Rb₂Si₂Se₅ (C2/c), neutral vacancy on the selenium sublattice (site 6 of 6), 36-atom cell by r²SCAN -> average outward displacement of the defect's nearest neighbors -0.387 Å, maximum host-atom displacement 1.072 Å